## oxygen vacancy in 5:1:3 amorphous In-Ga-Zn oxide (In:Ga:Zn cation ratio), 168-atom model no. 4
HISS + transition-state theory with r2SCAN prefactors results
remark: a learned potential made the glass; not checked against measurements; the highest saddle's energy is only estimated; corrected for the glass's own relaxation
log10 diffusion coefficient (cm²/s) of the defect with charge +2 at T = 100 °C: -26.1
log10 diffusion coefficient (cm²/s) of the defect with charge +2 at T = 200 °C: -20.9
log10 diffusion coefficient (cm²/s) of the defect with charge +2 at T = 300 °C: -17.4
log10 diffusion coefficient (cm²/s) of the defect with charge +2 at T = 400 °C: -15.0

## V_O defect in amorphous InGaZnO₄ with a low density of 5.53 g/cm³, 168-atom model no. 3
HSE06 + transition-state theory with r2SCAN prefactors results
remark: a learned potential made the glass; not checked against measurements; corrected for the glass's own relaxation
log10 defect diffusivity (cm²/s), 100 °C, EF at conduction band minimum, trapping at q = 0: -18.6
log10 defect diffusivity (cm²/s), 200 °C, EF at conduction band minimum, trapping at q = 0: -15.1
log10 defect diffusivity (cm²/s), 300 °C, EF at conduction band minimum, trapping at q = 0: -12.8
log10 defect diffusivity (cm²/s), 400 °C, EF at conduction band minimum, trapping at q = 0: -11.2